| Compound | Symmetry | System | Method | Remark | Result |
|---|---|---|---|---|---|
| Al4PNSb2 | P-4m2, #115 | - | r2SCAN meta-GGA | - | lowest optical phonon at the zone centre (negative if imaginary) 60.72 cm⁻¹ |
| GaZrSc | P4/nmm, #129 | - | DFT-LDA | - | density of states within about 0.2 eV of the Fermi level 0.711 states/eV per atom |
| Mo3NbTi4N4 | I4mm, #107 | - | BEEF-vdW | doubtful: the cells may differ in a second way, such as a distortion that only some of them made, so their differences needn't come from the stated change | energy of mixing from TiMoN and TiNbN in the P4/nmm structure 22.22 meV/atom |
| Ag2CuAsTe4 | I-4 | -1% biaxial strain in the (110) plane | r2SCAN meta-GGA | - | lattice constant c 11.77 Å; density 6.102 g/cm³; mean distance to the nearest neighbour 2.605 Å; shortest distance from As to its first shell of neighbours 2.647 Å; longest distance from As to its first shell of neighbours 2.655 Å; strain normal to the (110) plane 1.019 % |
| NiSiGe | Pmn21, #31 | in the PtSiGe lattice | DFT (PBEsol) | - | lowest optical phonon at the zone centre (negative if imaginary) 63.92 cm⁻¹ |
| BaN2 | C2/c, #15 | - | PET-OMat-S (machine-learned potential) | - | lowest optical phonon at the zone centre (negative if imaginary) 77.06 cm⁻¹ |
| CdHgMgS3 | Imm2, #44 | in the MgHgZnS3 lattice | r2SCAN meta-GGA | without LO-TO splitting | top optical phonon 405 cm⁻¹ |
| Be2SeTe | I-42d, #122 | - | vdW-DF-cx | - | lowest optical phonon at the zone centre (negative if imaginary) 107.8 cm⁻¹ |